Calculated properties

With LDA, we obtain for Ca-substituted polar orthorhombic ZrO₂ with Ca on 3.12% of cation sites and 1.56% of the O sites vacant to compensate it ((001) film at -3% biaxial strain, one quasi-random Zr31CaO63 cell, single domain, axis 1 the long one and 3 along the polarization as counted from fluorite) (remark: not checked against measurements) a C11 of 445 GPa, a C22 of 373 GPa, a C33 of 424 GPa, a C23 of 161 GPa, a C13 of 163 GPa and a C12 of 235 GPa.
With PBEsol, we obtain for w-Al₀.₆₇Sc₀.₃₃N:Ga with Ga at 16.7% of cation sites ((0001) film at -2% biaxial strain, one quasi-random Al24Sc16Ga8N48 cell, single domain) (remark: not checked against measurements) a C11 of 305 GPa, a C12 of 158 GPa, a C13 of 133 GPa, a C33 of 252 GPa and a C44 of 76 GPa.
With r2SCAN+rVV10, we obtain for (Mg, Ta)-codoped w-AlN with Mg on 25% and Ta on 12.5% of cation sites ((0001) film at +1% biaxial strain, one quasi-random Al30Mg12Ta6N48 cell, single domain) (remark: not checked against measurements) a C11 of 297 GPa, a C12 of 121 GPa, a C13 of 112 GPa, a C33 of 203 GPa and a C44 of 100 GPa.
Calculations on Er-substituted polar orthorhombic HfO₂ with Er on 6.25% of cation sites and 1.56% of the O sites vacant to compensate it ((111) film at -2% biaxial strain, one quasi-random Hf30Er2O63 cell, single domain, axis 1 the long one and 3 along the polarization as counted from fluorite) with r²SCAN (remark: not checked against measurements) yield a C11 of 417 GPa, a C22 of 414 GPa, a C33 of 410 GPa, a C23 of 143 GPa, a C13 of 138 GPa and a C12 of 174 GPa.